Calculated properties

| Compound | Space group | System | Theory | Ir Mössbauer shift δ (w.r.t. Ir metal) [mm/s] |
|---|---|---|---|---|
| Mg₂IrPt | P4/mmm | recoil-free γ-ray resonance absorption by iridium-193 | r²SCAN | -0.46 |